Formula	System	Method	Remark	Average N–Zn bond length (4 bonds of the defect N, 64-site supercell, single k-point) [Å]	net spin magnetic moment [μB]
zinc-blende ZnTe	N_{Te}-Vac_{Te} associate, charge +1, Cs symmetry	r²SCAN	the structure may be metastable in r2SCAN; further local modes may be missing	1.979	0